DFT results

When a tetragonal Rh8Ni(0 0 1) slab (I4/mmm, no. 139) (3.8 Å film) is calculated with r2SCAN+SOC, the workfunction is 5.2 eV.
When a substitutional sulfur impurity at the chlorine site (site 1 of 2) in rhombohedral Na2CdSnCl6 (R3, no. 146) (1 in 24) is calculated with r²SCAN, the M_tot per cell is 1 μB and the largest local spin magnetic moment μ_spin is 0.231 μB.
When rhombohedral Rb2FeSe2O6 (R-3m, no. 166) is calculated with M08-HX, the calculated gap between the highest occupied and lowest unoccupied levels is 7.364 eV and the largest local spin magnetic moment μ_spin is 3.763 μB.
We ran GGA-PBEsol on the neutral selenium self-interstitial in monoclinic Ge6SSeTe4 (Pm, no. 6) (24-atom cell, from the pure elements) and found that its energy of formation is 1.2 eV.
We ran SevenNet-l3i5+D3(BJ) (machine-learned potential) on monoclinic PbHf3O7 (P21/m, no. 11) and found that its ΔH_f is -3.1 eV atom⁻¹.
We ran r²SCAN on Ni substituting for Al in Ca2Zn3Ga4Al (P-4m2) (1 in 4) and found that its density of states N(E) averaged over approximately E_F ± 0.4 eV is 0.318 states/eV per atom.
We ran HSE06 on a substitutional lead impurity at the tin site in tetragonal K2TiSnO6 (P4mm, no. 99) (1 in 4) and found that its density of states N(E) averaged over approximately E_F ± 0.4 eV is 0.089 states/eV per atom, its DOS spin polarization near E_F is -90.42 %, its M_tot per cell is 8 μB and its largest local spin magnetic moment μ_spin is 0.549 μB.
We ran r²SCAN on neutral antisite gold on the tin sublattice in cubic AgAuSn (F-43m, no. 216) (24-atom cell, from the pure elements) and found that its energy of formation is 0.8 eV.
When Li substituting for Ag in Ca4Ag2ZnGa (R-3m) (1 in 8) is calculated with r²SCAN, the density of states N(E) averaged over approximately E_F ± 0.4 eV is 0.604 states/eV per atom.
We ran GGA-PBEsol on hexagonal BaAuSn (P-6m2, no. 187) and found that its a-axis lattice constant is 4.858 Å, its unit-cell parameter c is 4.321 Å, its crystal density is 8.518 g/cc, its nearest-neighbor distance averaged over all atoms is 3.050 Å and its shortest interatomic distance d_min is 2.805 Å.
When a substitutional germanium impurity at the tin site in hexagonal PtSn (12.5% Ge) is calculated with v2-sregTM, the density of states N(E) averaged over approximately E_F ± 0.4 eV is 0.383 states/eV per atom.
We ran r²SCAN on the (11-20) surface of CaYPt4In2 (P-6m2) (9.1 Å film) and found that its E_surf is 1.2 J/m^2.
We ran LDA on the (10-10) surface of TiV2 (P63/mmc) (8.7 Å film) and found that its workfunction is 4.2 eV.
When orthorhombic MoPt6Ni5 (Cmmm, no. 65) is calculated with HSE06, the density of states N(E) averaged over approximately E_F ± 0.4 eV is 0.428 states/eV per atom, the DOS spin polarization near E_F is -14.80 % and the largest local spin magnetic moment μ_spin is 1.054 μB.
We ran HSE06 on a two-dimensional structure of orthorhombic GeO (Pca21, no. 29) (2 layers) and found that its calculated E_g^dir is 3.221 eV and its hole effective mass (harmonic mean over directions) is 3.299 m0.
We ran r²SCAN on a neutral vacancy on the sulfur sublattice (site 4 of 6) in trigonal Sn2S3Te (P3m1, no. 156) (48-atom cell, from the pure elements) (remark: doubtful: it includes the strain energy of another functional's geometry) and found that its energy of formation is 1.8 eV.
When S substituting for P (site 5 of 6) in Ga4P3As (Pm) (1 in 12) is calculated with r²SCAN, the calculated max. energy gap near E_F is 1.064 eV and the calculated gap between the highest occupied and lowest unoccupied levels is 0.000 eV. Experimentally, GaP0.75As0.25 (alloy, F-43m) has a band gap of 2.12 eV (300 K, indirect, single-crystal epitaxial film, optical measurement).
When a neutral H interstitial in Fr2ZnTe2 (C2/c) (30-atom cell, from the pure elements) is calculated with LDA (remark: doubtful: it includes the strain energy of another functional's geometry), the energy of formation is 1.8 eV.
When monoclinic ZrSnSSe3 (Pm, no. 6) is calculated with SevenNet-0+D3(BJ) (machine-learned potential), the ΔH_f is -0.9 eV atom⁻¹.
We ran PET-OMAD-S (machine-learned potential) on a neutral vacancy on the sulfur sublattice (site 4 of 7) in trigonal Hf3TaS7Se (P3m1, no. 156) (36-atom cell, from the pure elements) (remark: doubtful: it includes the strain energy of another functional's geometry) and found that its energy of formation is 2.3 eV.
We ran GGA-PBEsol on the (0001) surface of Bi2Se3 (R-3c) (13.0 Å film) and found that its E_surf is 0.3 J/m^2.
When tetragonal Fr2AsOF5 (I4mm, no. 107) is calculated with GGA-PBEsol (remark: doubtful), the hole effective mass (harmonic mean over directions) is 2.579 m0.
When a tetragonal YAg8(1 0 0) slab (I4/mmm, no. 139) (8.8 Å film) is calculated with SCAN+rVV10, the workfunction is 4.4 eV.
We ran GGA-PBEsol on an orthorhombic Co5CuAl6(0 1 0) slab (Cmmm, no. 65) (18.2 Å film) and found that its total magnetic moment per atom is 0.0 μB/atom.